Computed values

Compound; Symmetry; System; Method; Remark; Substitution energy E_sub [eV]
Pt3Si; C2/m; Sn substituting for Si, 1 in 8; r²SCAN+SOC; doubtful: it includes the strain energy of another functional's geometry; 1.3
Pt2NiGa; P4/mmm; Pd substituting for Pt, 1 in 16; MACE-MPA-0 (machine-learned potential); -; 0.1
GeSi2; P2/m; Sn substituting for Si (next to 2 Ge and 2 Si), 1 in 16; DFT-HSE06; doubtful: it includes the strain energy of another functional's geometry; 0.6
In7PAs6; P1, triclinic; Si-for-As substitution (site 2 of 6), sublattice concentration 1/12; DFT-r2SCAN; -; 1.8
β-trigermanium tetranitride; P6_3/m, hexagonal; Pt-for-Ge substitution, sublattice concentration 1/12; DFT-HSE06; -; 5.4
TaNb2WCo8; P3m1, trigonal; vanadium-for-Nb substitution (next to 12 Co, 1 Nb and 3 W), sublattice concentration 1/6; DFT-HSE06; doubtful: it includes the strain energy of another functional's geometry; 0.4
ordered Ga0.5Al1.5NSb; Cmm2, orthorhombic; S-for-Sb substitution, sublattice concentration 1/8; DFT (LDA); doubtful: it includes the strain energy of another functional's geometry; -1.5
Cd6SSe2Te3; Cm, monoclinic; Mg-for-Cd substitution (site 5 of 6), sublattice concentration 1/18; DFT-r2SCAN; -; -1.4
ordered TiW0.5Mo0.5Se4; Imm2, orthorhombic; Sb-for-Se substitution (site 3 of 4), sublattice concentration 1/16; TM; doubtful: it includes the strain energy of another functional's geometry; 1.7
Zn2SnSe4; I-4; V substituting for Sn, 1 in 5; DFT-PBEsol; -; 0.2
Cd4Hg3Te7; C2, monoclinic; Se-for-Te substitution (site 5 of 7), sublattice concentration 1/14; DFT-r2SCAN; -; -0.3
Ti3MoGa2; P4/mmm, tetragonal; In-for-Ga substitution, sublattice concentration 1/8; DFT-PBEsol; -; 0.8